Compound  Space group  Case  Method  Remark  Result
MgP₂ZrS₆  -  two-dimensional structure  GGA-PBEsol  -  density of states at the Fermi level 0.510 states/eV per atom
rhombohedral MgCdSn₂O₆  R3, No. 146  +3% biaxial strain in the (0001) plane  MACE-MPA-0 (machine-learned potential)  -  volume 13.0 Å³ per atom
HfSnS4  C2/c  -  r²SCAN  -  volume 24.5 Å³ per atom
rhombohedral InGaO₃  R-3, No. 148  +2.4% biaxial strain in the (0001) plane, other dimensions held  GGA-PBEsol  -  mean distance to the nearest neighbour 2.026 Å; shortest distance from Ga to its first shell of neighbours 1.996 Å; longest distance from Ga to its first shell of neighbours 2.106 Å
antifluorite Li2Se  Fm-3m  +1% biaxial strain in the (110) plane  GW (G0W0@PBE)  -  computed band gap 4.49 eV
trigonal Ru₂PtAg  P3m1, No. 156  -1.5% biaxial strain in the (0001) plane  PET-MAD-S 1.6 (machine-learned potential)  -  energy relative to the unstrained cell 10.72 meV/atom; mean in-plane stress, positive in tension -8.000 GPa
alpha-iron disilicide  -  -  GGA-PBE  -  density of states within about 0.2 eV of the Fermi level 0.360 states/eV per atom
tetragonal Ba₂CeWS₆  P4/mmm, No. 123  -  LDA  doubtful  density of states within about 0.2 eV of the Fermi level 0.479 states/eV per atom